Q: What does r²SCAN give for Th2Al (space group I4/mcm)?
A: The n(Th 6d) per atom summed over filled states is 3.0, the centroid of the occupied Th 6d PDOS (EF = 0) is -1.40 eV, the n(Th 5f) per atom summed over filled states is 0.4, the centroid of the occupied Th 5f PDOS (EF = 0) is -0.92 eV, the n(Al 3p) per atom summed over filled states is 2.0 and the centroid of the occupied Al 3p PDOS (EF = 0) is -1.95 eV.

Q: What does r²SCAN give for LaPt4Au (space group No. 216)?
A: The n(Au 5d) per atom summed over filled states is 9.7 and the centroid of the occupied Au 5d PDOS (EF = 0) is -3.51 eV.

Task: estimate the r2SCAN+rVV10 result for BaThS3 (space group No. 62).
Answer: n(Ba 5p) per atom summed over filled states 6.0, mean energy of the filled barium 5p states measured from the valence band edge -11.78 eV, n(Th 6d) per atom summed over filled states 2.2, n(Th 5f) per atom summed over filled states 0.6, mean energy of the filled thorium 5f states measured from the valence band edge -1.27 eV and n(S 3p) per atom summed over filled states 4.9

Task: estimate the r²SCAN result for LaAg4Ga8 (space group No. 139).
Answer: n(La 5d) per atom summed over filled states 2.3, centroid of the occupied La 5d PDOS (EF = 0) -2.52 eV, n(La 4f) per atom summed over filled states 0.2, centroid of the occupied La 4f PDOS (EF = 0) -1.53 eV, n(Ag 4d) per atom summed over filled states 9.7 and centroid of the occupied Ag 4d PDOS (EF = 0) -5.66 eV

Task: estimate the r²SCAN result for PtAu3In2 (space group No. 12).
Answer: n(In 5p) per atom summed over filled states 2.0 and centroid of the occupied In 5p PDOS (EF = 0) -4.03 eV

Q: What does r²SCAN give for Zr3Ti3GeSi2 (space group No. 189)?
A: The n(Ge 4p) per atom summed over filled states is 3.2, the centroid of the occupied Ge 4p PDOS (EF = 0) is -2.89 eV, the n(Si 3p) per atom summed over filled states is 3.1 and the centroid of the occupied Si 3p PDOS (EF = 0) is -2.59 eV.

Q: What does r²SCAN give for Ta2NbIn (space group No. 123)?
A: The n(Ta 5d) per atom summed over filled states is 4.0, the centroid of the occupied Ta 5d PDOS (EF = 0) is -2.00 eV, the n(Nb 4d) per atom summed over filled states is 4.3, the centroid of the occupied Nb 4d PDOS (EF = 0) is -1.90 eV, the n(In 5s) per atom summed over filled states is 1.0 and the centroid of the occupied In 5s PDOS (EF = 0) is -6.94 eV.

Task: estimate the r2SCAN+U result for Na9U3Si4O20F2 (space group P2/m).
Answer: n(U 6d) per atom summed over filled states 1.7, mean energy of the filled uranium 6d states measured from the valence band edge -5.09 eV, n(U 5f) per atom summed over filled states 2.5, mean energy of the filled uranium 5f states measured from the valence band edge -3.23 eV, n(Si 3p) per atom summed over filled states 0.9 and mean energy of the filled silicon 3p states measured from the valence band edge -5.81 eV

Q: What does r2SCAN+U give for Cs2AgCuF6 (space group No. 139)?
A: The n(F 2p) per atom summed over filled states is 5.7 and the mean energy of the filled fluorine 2p states measured from the valence band edge is -2.93 eV.

Q: What does r2SCAN+rVV10 give for Ba5RhBi2 (space group No. 55)?
A: The n(Ba 5p) per atom summed over filled states is 6.0, the centroid of the occupied Ba 5p PDOS (EF = 0) is -14.22 eV, the n(Rh 4d) per atom summed over filled states is 9.1, the centroid of the occupied Rh 4d PDOS (EF = 0) is -1.88 eV, the n(Bi 6s) per atom summed over filled states is 1.8 and the centroid of the occupied Bi 6s PDOS (EF = 0) is -10.28 eV.

Task: estimate the r²SCAN result for Ba3Sc2WO9 (space group P-3m1).
Answer: n(Ba 5p) per atom summed over filled states 5.9, mean energy of the filled barium 5p states measured from the valence band edge -10.58 eV, n(Sc 3d) per atom summed over filled states 1.3, mean energy of the filled scandium 3d states measured from the valence band edge -2.19 eV, n(W 5d) per atom summed over filled states 3.1 and mean energy of the filled tungsten 5d states measured from the valence band edge -4.34 eV

Task: estimate the r²SCAN result for Zr5Ru6Zn (space group No. 71).
Answer: n(Zr 4d) per atom summed over filled states 2.9, centroid of the occupied Zr 4d PDOS (EF = 0) -2.63 eV, n(Ru 4d) per atom summed over filled states 7.4, centroid of the occupied Ru 4d PDOS (EF = 0) -2.27 eV, n(Zn 3d) per atom summed over filled states 10 and centroid of the occupied Zn 3d PDOS (EF = 0) -6.73 eV